InGaZnO₄ (amorphous, 6.9 surface OH per nm²), O atom (in ClMoO2; bonded to Mo; accepting an H bond from O; one of 2 alike) of reacted MoO2Cl2 (split into ClMoO2 (on O) and Cl (on Ga)), coverage 0.86 per nm² | HSE06 ΔSCF on r2SCAN+rVV10 geometries (remark: not checked against measurements; one small patch, and a learned potential made the glass; the surface is metastable, as it has a lower form; other products may be lower) | O 1s core-level shift (CLS) from the line of O bound to Mo in gas-phase MoO₂Cl₂: -2.32 eV
junction of amorphous HfO₂ and amorphous SiO₂ between TiN(001) slabs with its oxygen content raised by 1.7 atoms per square nanometer, O atom (bonded to 1 Si at 1.65 Å and 2 Hf at 2.12 to 2.35 Å; bonded to the added Si; 4.4 Å into the amorphous HfO2 from the electrode's outer plane) at Si on Hf's site (3.4 Å into the amorphous HfO2 from the electrode's outer plane) in a stack | LAK ΔSCF on r2SCAN geometries (remark: atoms' shifts narrowly missed their lab check; one small model of the interface; includes a wider rearrangement of the stack; the shift's zero is unsure by a few tenths of an eV) | O 1s BE shift (reference: mean peak position in defect-free amorphous HfO₂, 3–5.5 Å from the metal): 0.58 eV
(2×1)-reconstructed Si₀.₅Ge₀.₅(100) with each dimer atom capped by a single H, O atom (in C2H2F3O2; bonded to C, and to Si of the surface) of reacted CF3COOH (turned into C2H2F3O2 (with H from the slab, on Si)), coverage 0.82 per nm² | HSE06 ΔSCF on r2SCAN+rVV10 geometries (remark: not checked against measurements; one random arrangement of the alloy; other products may be lower) | O 1s core-level shift (CLS) from the line of O bound to C in gas-phase CF₃COOH: -2.67 eV
metal-insulator-metal stack of monoclinic (010) HfO₂ with (001) TiN electrodes, O atom (bonded to 3 Hf at 2.01 to 2.25 Å; 2.8 Å from the defect's centre; 3.0 Å into the monoclinic HfO2(010) from the electrode's outer plane) at a Ti vacancy (in the electrode's outer plane) in a stack | PBEsol ΔSCF on r2SCAN geometries (remark: atoms' shifts narrowly missed their lab check; one small model of the interface; the stack has a lower, rebuilt form; the shift's zero is unsure by a few tenths of an eV) | binding-energy shift of the O 1s photoelectron line from its mean position in defect-free m-HfO₂(010) at 3–5.5 Å from the metal: -1.03 eV | O 1s initial-state BE shift relative to the average for atoms between 3 and 5.5 Å from the metal in pristine monoclinic HfO₂(010): -1.01 eV | core-hole screening contribution to the O 1s BE shift, referenced to the average over sites 3–5.5 Å from the metal in defect-free m-HfO₂(010): -0.02 eV